Calculated properties

DFT (r2SCAN) run on tetragonal YScTe (P4/nmm, No. 129), neutral Sc(Y) defect, 24-atom cell finished: mean outward shift of the defect site's first shell of neighbours = -0.044 Å, largest shift of a host atom = 0.045 Å
hybrid DFT (HSE06) run on monoclinic Rb₂LaBiS₄ (P2/m, No. 10), neutral V(S) defect (next to 1 Bi and 2 La), 32-atom cell finished: mean outward shift of the defect site's first shell of neighbours = -0.066 Å, largest shift of a host atom = 0.567 Å
DFT (r2SCAN) run on tetragonal Ca₂Zn₃Ga₄Sn (P4̄m2, No. 115), neutral V(Zn) defect (5-fold site), 30-atom cell finished: mean outward shift of the defect site's first shell of neighbours = -0.184 Å, largest shift of a host atom = 0.211 Å
DFT (PBEsol) run on orthorhombic Ir₆CoGa₅ (Immm, No. 71), neutral V(Ga) defect (site 3 of 3), 24-atom cell finished: mean outward shift of the defect site's first shell of neighbours = -0.025 Å, largest shift of a host atom = 0.066 Å
DFT (r2SCAN) run on orthorhombic HfAgZn₁₄ (Amm2, No. 38), neutral Ag(Zn) defect (next to 12 Zn), 32-atom cell finished: mean outward shift of the defect site's first shell of neighbours = 0.022 Å, largest shift of a host atom = 0.045 Å
DFT (r2SCAN) run on rhombohedral La₅As₄Bi (R3̄m, No. 166), neutral V(La) defect (site 1 of 3), 40-atom cell finished: mean outward shift of the defect site's first shell of neighbours = 0.106 Å, largest shift of a host atom = 0.123 Å
DFT (r2SCAN) run on monoclinic HfZrW₂C₄ (C2/m, No. 12), neutral Zr(W) defect, 32-atom cell finished: mean outward shift of the defect site's first shell of neighbours = 0.057 Å, largest shift of a host atom = 0.067 Å
DFT (r2SCAN) run on orthorhombic Fe₅Pt₆Ni (Cmmm, No. 65), neutral Fe(Pt) defect (next to 6 Fe, 2 Ni and 4 Pt), 36-atom cell finished: mean outward shift of the defect site's first shell of neighbours = -0.032 Å, largest shift of a host atom = 0.076 Å
DFT (r2SCAN) run on orthorhombic CoPt₅ (Amm2, No. 38), neutral V(Pt) defect (site 1 of 5), 36-atom cell finished: mean outward shift of the defect site's first shell of neighbours = -0.062 Å, largest shift of a host atom = 0.118 Å
DFT (r2SCAN) run on TaMo2 (P-3m1), neutral Mo vacancy (next to 8 Mo), 36-atom cell finished: mean outward shift of the defect site's first shell of neighbours = -0.018 Å, largest shift of a host atom = 0.032 Å
DFT (r2SCAN) run on Sn6GeO8 (P63mc), neutral O vacancy (site 1 of 4), 30-atom cell finished: mean outward shift of the defect site's first shell of neighbours = -0.181 Å, largest shift of a host atom = 0.319 Å
DFT (r2SCAN) run on cubic ScTaRuIr (F4̄3m, No. 216), neutral Ru(Sc) defect, 32-atom cell finished: mean outward shift of the defect site's first shell of neighbours = 0.086 Å, largest shift of a host atom = 0.174 Å
HSE06+D3 run on Mg3CdSn2O6 (Pm), neutral Mg vacancy (site 1 of 3), 24-atom cell finished: mean outward shift of the defect site's first shell of neighbours = 0.289 Å, largest shift of a host atom = 1.326 Å
DFT (r2SCAN) run on Li2CdGe (Fm-3m), neutral Cd vacancy, 32-atom cell finished: mean outward shift of the defect site's first shell of neighbours = -0.194 Å, largest shift of a host atom = 0.194 Å
DFT (r2SCAN) run on trigonal Hf₈C₃N₃S₂ (P3̄m1, No. 164), neutral V(N) defect (site 1 of 2), 48-atom cell finished: mean outward shift of the defect site's first shell of neighbours = 0.012 Å, largest shift of a host atom = 0.052 Å
DFT (r2SCAN) run on Rb2TeAt6 (I4/m), neutral At-on-Te antisite, 36-atom cell finished: mean outward shift of the defect site's first shell of neighbours = 0.161 Å, largest shift of a host atom = 0.377 Å